Computed values

According to AM05+SOC, D019 MoRh3 [P63/mmc] has a calculated energy band gap of 0.00 eV.
At the r²SCAN level, Ca3NF3 [P21/m] shows a unit-cell edge length a of 6.593 Å, a lattice constant b of 3.539 Å, a length of lattice vector c of 9.261 Å, a density of 2.998 g/cc, a mean nearest-neighbour distance of 2.330 Å and a lattice angle β of the conventional cell of 101.3 deg.
At the DD-r²SCANH+SOC level, InGa₃Te₂Se₂ [R3m] (+1% biaxial strain in the (0001) plane) shows a calculated energy band gap of 0.86 eV.
According to GGA-PBEsol, ZnTi₂Mo [P4/mmm] has an in-plane ρλ product of 8.131 10⁻¹⁶ Ω m², a ρλ along the c-axis of 11.11 10⁻¹⁶ Ω m², a Hill-averaged Poisson ratio of 0.358, a longitudinal sound speed in the polycrystalline material of 5.404 km/s, a transverse elastic wave velocity in the polycrystal of 2.539 km/s and a Debye temperature (elastic) of 343.1 K.
At the r²SCAN+rVV10 level, Sc₃InN₄ [Cmmm] shows a calculated energy band gap of 1.15 eV.
According to HSE, ScRhNiZn [F4̄3m] (remark: without LO-TO splitting) has a top zone-centre optical mode of 254 cm⁻¹.
According to GGA-PBEsol, MgZrCd [P4/nmm] has an in-plane ρλ product of 11.86 10⁻¹⁶ Ω m², a ρλ along the c-axis of 25.78 10⁻¹⁶ Ω m², a Hill-averaged Poisson ratio of 0.274, a longitudinal sound speed in the polycrystalline material of 4.389 km/s, a transverse elastic wave velocity in the polycrystal of 2.450 km/s and a Debye temperature (elastic) of 293.8 K.
At the HSE level, In₃Al₃P₅Bi [P3m1] shows a calculated energy band gap of 0.00 eV.
According to SCAN, 1T-niobium ditelluride (-1.5% uniaxial strain along [1-100]) has a D(E) averaged from about 0.2 eV below to about 0.2 eV above EF of 0.632 states/eV per atom and an average band velocity magnitude at EF of 4.598 10⁵ m/s.
According to r²SCAN, Y₂SbSe [P4/mmm] has a density of 5.809 g/cc, a mean nearest-neighbour distance of 2.996 Å, a unit-cell edge length a of 4.250 Å, a length of lattice vector c of 5.992 Å and an average nearest-neighbor distance at the 6-coordinate Y site of 3.002 Å.
According to RS-DDH, Ba₅SeS₃Te [Cm] has a calculated energy band gap of 3.20 eV.
At the PET-MAD-S 1.6 (machine-learned potential) level, Cu₄ZnSn [F4̄3m] shows a volume of 13.7 Å3/atom.